Formula  Symmetry  Case  Theory  Remark  Result
ordered Ga0.2Al0.8P0.8As0.2  R3m  -  DFT-r2SCAN  -  hole mass (harmonic mean over directions) 0.356 m_e; median energy of the optical transitions 5.095 eV
antipolar orthorhombic HfO2  -  sheared by +3% between the [001] and [010] axes  DFT-r2SCAN  -  hole mass (harmonic mean over directions) 2.142 m_e; energy relative to the unstrained cell 4.382 meV/atom; shear stress 4.285 GPa
LaNbO4  I41/amd  in the LuNbO4 lattice  DFT-PBEsol  doubtful  hole mass (harmonic mean over directions) 1.466 m_e
orthorhombic WO3  Pbcn  -  DFT-r2SCAN  doubtful  hole mass (harmonic mean over directions) 1.949 m_e
Bi2GeN2O2  P-3m1  -  DFT-PBEsol  -  hole mass (harmonic mean over directions) 0.984 m_e; median energy of the optical transitions 4.078 eV
InS  P63/mmc  P = 2 GPa  DFT (LDA)  -  hole mass (harmonic mean over directions) 0.236 m_e
Ruddlesden-Popper Sr2SnO4  I4/mmm  P = 3 GPa  mBJ  -  hole mass (harmonic mean over directions) 1.701 m_e; median energy of the optical transitions 10.45 eV
Ba2SnSe2S2  P21/m  -  GLLB-SC  doubtful  hole mass (harmonic mean over directions) 0.550 m_e
C5H8NO3PS  P21/c  P = 3 GPa  HSE06+D3(BJ)  doubtful  hole mass (harmonic mean over directions) 3.702 m_e
Mg3Al3Si2TaO14  P321  -  r2SCAN-L  doubtful  hole mass (harmonic mean over directions) 5.397 m_e
Ti3Pt2NiGe3  P3m1  -  r2SCAN-L  -  hole mass (harmonic mean over directions) 0.812 m_e
ordered NaLiMg0.5Zn0.5Te2  Cm  -  r2SCAN+rVV10  -  hole mass (harmonic mean over directions) 0.569 m_e